First-principles data

RbCaClBr$_{2}$ in Cmcm was studied in PET-MAD-S 1.6 (machine-learned potential), where its volume per atom equals 32.5 Å³/atom.